formula  space group  functional  energy of formation [eV/atom]  lab value
manganese(II) fluoride (MnF₂)  #227  r2SCAN+U  -2.72  MnF2 (P42/mnm): formation enthalpy = -803 kJ/mol, or -2.77 eV/atom (298 K)
double perovskite Ba₂HoRuO₆  -  r²SCAN  -2.78  -